First-principles data

Within DFT (r2SCAN), Hf3IrAl3Ge2 in P-62m is found to have a bulk modulus B0 of 140 GPa.